Fr$_2$AuO$_2$ (space group I4/mmm), Au-197 Moessbauer spectrometry
functional: r²SCAN+rVV10
Au quadrupole splitting: -6.85 mm/s
EFG tensor eigenvalue V$_{zz}$ for Au: -61.9 ×10²¹ V/m²
quadrupole asymmetry parameter for gold: 0.51

CaIrGa$_3$Al (space group Pmma), Ir-193 Moessbauer spectrometry
functional: r²SCAN
Ir quadrupole splitting: -0.26 mm/s
EFG tensor eigenvalue V$_{zz}$ for Ir: -1.67 ×10²¹ V/m²
quadrupole asymmetry parameter for iridium: 0.06

Ba$_4$Au$_2$In (space group Cmmm), Au-197 Moessbauer spectrometry
functional: r²SCAN
Au quadrupole splitting: 0.43 mm/s
EFG tensor eigenvalue V$_{zz}$ for Au: 3.71 ×10²¹ V/m²
quadrupole asymmetry parameter for gold: 0.75

TlAuPaTe$_4$ (space group P2$_1$/m), Au-197 Moessbauer spectrometry
functional: r²SCAN+rVV10
Au quadrupole splitting: -2.09 mm/s
EFG tensor eigenvalue V$_{zz}$ for Au: -18.0 ×10²¹ V/m²
quadrupole asymmetry parameter for gold: 0.77

FePd$_6$Au$_2$ (space group C2/m), Au-197 Moessbauer spectrometry
functional: r²SCAN
Au quadrupole splitting: -0.62 mm/s
EFG tensor eigenvalue V$_{zz}$ for Au: -5.82 ×10²¹ V/m²
quadrupole asymmetry parameter for gold: 0.16

La8Co4Au (space group C2/m), 197Au Mössbauer spectrum
functional: r²SCAN
Au quadrupole splitting: -5.14 mm/s
EFG tensor eigenvalue V$_{zz}$ for Au: -47.6 ×10²¹ V/m²
quadrupole asymmetry parameter for gold: 0.34

Ni3Ir (space group Cmmm), 193Ir Mössbauer spectrum
functional: r²SCAN
Ir quadrupole splitting: -0.17 mm/s

MgRh14Ir (space group P4/mmm), 193Ir Mössbauer spectrum
functional: r²SCAN
Ir quadrupole splitting: 0.32 mm/s
EFG tensor eigenvalue V$_{zz}$ for Ir: 2.04 ×10²¹ V/m²
quadrupole asymmetry parameter for iridium: 0.00

BaAu$_2$Bi$_4$ (space group P4$_2$/mnm), Au-197 Moessbauer spectrometry
functional: r²SCAN+rVV10
Au quadrupole splitting: -0.17 mm/s
EFG tensor eigenvalue V$_{zz}$ for Au: -1.40 ×10²¹ V/m²
quadrupole asymmetry parameter for gold: 0.90

Ba$_2$PdAu (space group P4/mmm), Au-197 Moessbauer spectrometry
functional: r²SCAN
Au quadrupole splitting: -0.29 mm/s
EFG tensor eigenvalue V$_{zz}$ for Au: -2.71 ×10²¹ V/m²
quadrupole asymmetry parameter for gold: 0.00

AuAsF$_6$ (space group C2/c), Au-197 Moessbauer spectrometry
functional: r²SCAN
Au quadrupole splitting: -1.06 mm/s
EFG tensor eigenvalue V$_{zz}$ for Au: -9.81 ×10²¹ V/m²
quadrupole asymmetry parameter for gold: 0.37

Pd$_2$Cu$_3$Au (space group Cmmm), Au-197 Moessbauer spectrometry
functional: r²SCAN
Au quadrupole splitting: 1.29 mm/s
EFG tensor eigenvalue V$_{zz}$ for Au: 12.2 ×10²¹ V/m²
quadrupole asymmetry parameter for gold: 0.07

CaAuZn5 (space group Pnma), 197Au Mössbauer spectrum
functional: r²SCAN
Au quadrupole splitting: -1.10 mm/s
EFG tensor eigenvalue V$_{zz}$ for Au: -10.3 ×10²¹ V/m²
quadrupole asymmetry parameter for gold: 0.26

Mg$_3$Au$_2$Zn$_2$P$_4$ (space group P$\bar{3}$m1), Au-197 Moessbauer spectrometry
functional: r²SCAN
Au quadrupole splitting: 5.22 mm/s
EFG tensor eigenvalue V$_{zz}$ for Au: 49.2 ×10²¹ V/m²
quadrupole asymmetry parameter for gold: 0.00

Ca$_3$Au$_2$Zn$_2$As$_4$ (space group P$\bar{3}$m1), Au-197 Moessbauer spectrometry
functional: r²SCAN
Au quadrupole splitting: 4.87 mm/s
EFG tensor eigenvalue V$_{zz}$ for Au: 45.9 ×10²¹ V/m²
quadrupole asymmetry parameter for gold: 0.00

Sr$_6$Au$_2$O (space group P2$_1$/c), Au-197 Moessbauer spectrometry
functional: r²SCAN
Au quadrupole splitting: 1.04 mm/s
EFG tensor eigenvalue V$_{zz}$ for Au: 9.83 ×10²¹ V/m²
quadrupole asymmetry parameter for gold: 0.06

LaIrPdGa2 (space group P4/nmm), 193Ir Mössbauer spectrum
functional: r²SCAN
Ir quadrupole splitting: -1.24 mm/s
EFG tensor eigenvalue V$_{zz}$ for Ir: -8.02 ×10²¹ V/m²
quadrupole asymmetry parameter for iridium: 0.00

LaIrCN (space group P4/nmm), Ir-193 Moessbauer spectrometry
functional: r²SCAN
Ir quadrupole splitting: 2.00 mm/s
EFG tensor eigenvalue V$_{zz}$ for Ir: 12.9 ×10²¹ V/m²
quadrupole asymmetry parameter for iridium: 0.00

Cr$_5$Rh$_6$Ir (space group Immm), Ir-193 Moessbauer spectrometry
functional: r²SCAN
Ir quadrupole splitting: -0.94 mm/s
EFG tensor eigenvalue V$_{zz}$ for Ir: -5.47 ×10²¹ V/m²
quadrupole asymmetry parameter for iridium: 0.86

IrZn$_3$ (space group P6$_3$/mmc), Ir-193 Moessbauer spectrometry
functional: r²SCAN
Ir quadrupole splitting: -0.58 mm/s
EFG tensor eigenvalue V$_{zz}$ for Ir: -3.75 ×10²¹ V/m²
quadrupole asymmetry parameter for iridium: 0.00

Sc$_6$Rh$_5$Ir (space group Cmmm), Ir-193 Moessbauer spectrometry
functional: r²SCAN
Ir quadrupole splitting: -0.06 mm/s
EFG tensor eigenvalue V$_{zz}$ for Ir: -0.39 ×10²¹ V/m²
quadrupole asymmetry parameter for iridium: 0.04

Ti$_2$IrCu (space group P4/mmm), Ir-193 Moessbauer spectrometry
functional: r²SCAN
Ir quadrupole splitting: 0.91 mm/s
EFG tensor eigenvalue V$_{zz}$ for Ir: 5.93 ×10²¹ V/m²
quadrupole asymmetry parameter for iridium: 0.00

LaPt$_3$AuB (space group P6/mmm), Au-197 Moessbauer spectrometry
functional: r²SCAN
Au quadrupole splitting: -2.71 mm/s
EFG tensor eigenvalue V$_{zz}$ for Au: -25.5 ×10²¹ V/m²
quadrupole asymmetry parameter for gold: 0.00

Sr3TiIrO7 (space group I4mm), 193Ir Mössbauer spectrum
functional: r²SCAN
Ir quadrupole splitting: -1.60 mm/s
EFG tensor eigenvalue V$_{zz}$ for Ir: -10.4 ×10²¹ V/m²
quadrupole asymmetry parameter for iridium: 0.00